Computed values

TaPd2Pt (I-4m2) was studied in r²SCAN, where its spectral reflectance R(λ) at 450 nm equals 53 %, its spectral reflectance R(λ) at 550 nm equals 52 %, its spectral reflectance R(λ) at 633 nm equals 52 % and its spectral reflectance R(λ) at 650 nm equals 52 %.
Within r2SCAN+rVV10, tetragonal InGa2Se4 (P-42m, no. 111) is found to have an In 5s PDOS per atom integrated over occupied states of 1.2, an E_F-referenced center of mass of the occupied In 5s partial DOS of -6.84 eV, an In 5p PDOS per atom integrated over occupied states of 1.5, a Ga 4s PDOS per atom integrated over occupied states of 1.1, an E_F-referenced center of mass of the occupied Ga 4s partial DOS of -8.34 eV and a Ga 4p PDOS per atom integrated over occupied states of 1.6.
monoclinic Hf8C3N4 (C2/m, no. 12) was studied in r²SCAN, where its imaginary dielectric function ε_2 (interband only) at 3 eV equals 7.5 and its imaginary dielectric function ε_2 (interband only) at 5 eV equals 6.3.
Within r²SCAN, rhombohedral KCrSe2 (R-3m, no. 166) is found to have an absolute value of the nuclear quadrupole coupling constant of chromium of 3.24 MHz, a frequency of the uppermost Cr NQR line of 1.62 MHz, a V_zz(Se) of -4.25 ×10²¹ V/m² and a Se-site field-gradient asymmetry parameter of 0.00.